r²SCAN run on Ag2TiI6O18 (space group R-3) finished: elastic constant (C11) = 71.2 GPa, elastic constant (C12) = 37.1 GPa, elastic constant (C13) = 16.9 GPa, elastic constant (C33) = 50.9 GPa, elastic constant (C44) = 25.0 GPa, elastic constant (C14) = 9.5 GPa
r²SCAN run on Zn2(PO4)(OH) (space group P-1) finished: elastic constant (C11) = 132 GPa, elastic constant (C12) = 62.1 GPa, elastic constant (C13) = 61.1 GPa, elastic constant (C22) = 155 GPa, elastic constant (C23) = 59.0 GPa, elastic constant (C33) = 120 GPa
r²SCAN run on CaIr2SiAs (space group P4/nmm) finished: elastic constant (C11) = 206 GPa, elastic constant (C12) = 151 GPa, elastic constant (C13) = 124 GPa, elastic constant (C33) = 224 GPa, elastic constant (C44) = 56.4 GPa, elastic constant (C66) = 63.7 GPa
r²SCAN+U run on Ba5Y8Mn4O21 (space group I4/m) finished: elastic constant (C11) = 217 GPa, elastic constant (C12) = 74.5 GPa, elastic constant (C13) = 65.6 GPa, elastic constant (C33) = 272 GPa, elastic constant (C44) = 46.9 GPa, elastic constant (C66) = 54.5 GPa
r²SCAN run on Sc2Au6In (space group C2/m) finished: elastic constant (C44) = 12.6 GPa, elastic constant (C55) = 48.5 GPa, elastic constant (C66) = 11.6 GPa, elastic constant (C15) = -1.6 GPa, elastic constant (C25) = 14.4 GPa, elastic constant (C35) = 2.2 GPa
r²SCAN run on Co7Ni (space group Fm-3m) finished: elastic constant (C11) = 267 GPa, elastic constant (C12) = 183 GPa, elastic constant (C44) = 153 GPa
r²SCAN+rVV10 run on Y4SnSbSe2 (space group P2/m) finished: elastic constant (C11) = 122 GPa, elastic constant (C12) = 37.4 GPa, elastic constant (C13) = 46.4 GPa, elastic constant (C22) = 120 GPa, elastic constant (C23) = 49.7 GPa, elastic constant (C33) = 111 GPa
r²SCAN run on LaCoIrSi2 (space group I-4m2) finished: elastic constant (C11) = 279 GPa, elastic constant (C12) = 105 GPa, elastic constant (C13) = 89.3 GPa, elastic constant (C33) = 162 GPa, elastic constant (C44) = 114 GPa, elastic constant (C66) = 121 GPa
r²SCAN run on Sr6Mg2In (space group Fmmm) finished: elastic constant (C44) = 15.5 GPa, elastic constant (C55) = 10.1 GPa, elastic constant (C66) = 15.4 GPa
r²SCAN+rVV10 run on MgGeF4 (space group C2) finished: elastic constant (C11) = 48.1 GPa, elastic constant (C12) = 7.7 GPa, elastic constant (C13) = 13.3 GPa, elastic constant (C22) = 68.5 GPa, elastic constant (C23) = 23.8 GPa, elastic constant (C33) = 53.4 GPa
r²SCAN+rVV10 run on C16H39NaO6Si3 (space group R3) finished: elastic constant (C15) = 0.0 GPa
r²SCAN+rVV10 run on In4SeS3 (space group Pmn21) (remark: elastically unstable) finished: elastic constant (C11) = 54.1 GPa, elastic constant (C12) = 7.5 GPa, elastic constant (C13) = 4.9 GPa, elastic constant (C22) = 24.2 GPa, elastic constant (C23) = 3.7 GPa, elastic constant (C33) = 36.6 GPa